crystal	symmetry	system	theory	remark	result	lab value
trirutile-type Al2TeO6(101) surface	-	-	the study of adsorption in HSE06+D4 (starting from r²SCAN's structures)	-	E_ads of OH (HSE06+D4) 1.81 eV	-
HfZrC2	P4/mmm, no. 123	-	DFT (PBEsol)	-	bulk modulus K 243 GPa	-
Zr2N2Se	P6_3/mmc, no. 194	-	DD-r²SCANH with spin-orbit coupling	-	bandgap difference (lowest direct − fundamental, DD-r2SCANH) 1.30 eV	-
CdZn2O3(010) surface	Cc, no. 9	-	DFT (r2SCAN)	-	ionization energy 5.68 eV	-
Zr3Te2S4	P-3m1	(0001) surface	DFT (r2SCAN)	-	work function 5.22 eV	-
KNaLaNbO5(001) surface	P4/nmm, no. 129	-	DFT (r2SCAN)	may be polar	E_surf 1.40 J/m^2	-
ScTi3N4	Cmmm, no. 65	neutral N monovacancy, in the nitrogen-rich limit	DFT (r2SCAN)	-	energy of formation 3.21 eV	-
defect chalcopyrite HgGa2S4(102) surface	-	-	band alignment in G0W0 (on r²SCAN's bands)	from the mean of two faces 0.3 eV apart	E_vac − E_VBM at the G0W0 level 7.63 eV; E_vac − E_CBM (G_0W_0) 4.60 eV	-
Ti6Sn2As	P-62m, no. 189	-	DFT (r2SCAN)	-	bulk modulus K 126 GPa	-
Ti2ZnN MAX phase	-	neutral Zn monovacancy, in the zinc-rich limit	DFT (r2SCAN)	-	energy of formation 2.31 eV	-
Cd2OS	I-42d	-	DD-r²SCANH with spin-orbit coupling	-	computed bandgap energy 1.67 eV	-
LaNiSn2	Cmcm, no. 63	-	DFT (r2SCAN)	-	G 39 GPa; Young modulus 102 GPa	-
ThHfZr2N4	R3m	-	DFT (r2SCAN)	-	magnetic moment per atom 0.00 μB/atom	-
Mg4Te3Se	Pmm2, no. 25	-	evGW0	-	computed bandgap energy 3.93 eV	-
Sc11Ga20RuO48	F222, no. 22	-	DFT (r2SCAN)	-	calculated density 5.35 g cm⁻³; energy above the lowest-energy combination of other phases 78 meV per atom; cohesive energy per atom 5.63 eV/atom	-
TlGe3SbTe5(101) surface	Cm, no. 8	-	r²SCAN+rVV10	-	E_surf 0.33 J/m^2	-
Rb2Cu2ZrTe4	C222, no. 21	-	r²SCAN+rVV10	-	cell volume per atom 31.2 Å³/atom	-
In16BiAs15	I-43m, no. 217	-	r²SCAN+rVV10	-	bulk modulus K 58 GPa	-
Zn2Si2AsP3(11-1) surface	C2, no. 5	-	r²SCAN+rVV10	-	E_surf 1.07 J/m^2	-
Lu11Y12HfO26(O2)11	P1, no. 1	-	DFT (r2SCAN)	-	formation energy -3.21 eV/atom	-
tausonite (SrTiO3)	-	-	DFT (r2SCAN)	-	high-frequency dielectric constant ε∞ (r2SCAN) 5.62	electronic permittivity = 6.1 (from refractive index squared)
Lu15GaO16Se8	Cm, no. 8	-	r²SCANh	-	magnetic moment per atom 0.00 μB/atom	-
Ba2CuO4	I4/mmm	-	r²SCAN+rVV10	-	G 49 GPa; Young modulus 127 GPa	-
Nb2PtAl3	P6_3/mmc, no. 194	-	r²SCAN+rVV10	-	G 116 GPa; Young modulus 287 GPa	-